Calculated properties

Mn₆AlGe (P4/mmm, #123); r2SCAN meta-GGA; absolute value of the spin polarization at EF 45 %
Mo₄O₁₁ (Pmc2₁, #26); r2SCAN+U; absolute value of the spin polarization at EF 5 %